Simulation summary

Within DFT (PBEsol), a freestanding sheet of VZrS₄ (vanadium zirconium sulfide) is found to have a work function Φ of 5.76 eV.

A freestanding sheet of MnSiS₃ was studied in DFT-LDA (remark: doubtful), where its work function Φ equals 4.54 eV.

Within DFT (PBE), a freestanding sheet of FeRhO₄ (iron rhodium oxide) (at the lattice parameters of FeCoO₄) is found to have a work function Φ of 7.37 eV.

Within r2SCAN meta-GGA, a freestanding sheet of Nb₂SeTe₃ (remark: doubtful) is found to have a work function Φ of 5.20 eV.

A freestanding sheet of TiSnSe₄ (titanium tin selenide) (biaxial strain ε∥ = +1.5%) was studied in DFT (PBEsol), where its work function Φ equals 5.91 eV.

A freestanding sheet of NbS₂ (niobium sulfide) (at the lattice parameters of MoS₂) was studied in revPBE, where its work function Φ equals 5.27 eV.

Within DFT (PBEsol), a freestanding sheet of YCl (yttrium chloride) is found to have a work function Φ of 4.73 eV.

Within DFT (PBEsol), a freestanding sheet of C (biaxial strain ε∥ = -1%) is found to have a work function Φ of 4.22 eV.

Within rev-vdW-DF2, a freestanding sheet of GeSb₂Se₄ (biaxial strain ε∥ = +1.2%) (remark: doubtful) is found to have a work function Φ of 5.87 eV.

Within MS2, a freestanding sheet of MoReS₂Se₂ is found to have a work function Φ of 4.45 eV.

Within rSCAN, a freestanding sheet of ReSeTe (remark: doubtful) is found to have a work function Φ of 3.72 eV.

A freestanding sheet of WNbSe₄ (tungsten niobium selenide) was studied in DFT (PBEsol), where its work function Φ equals 5.52 eV.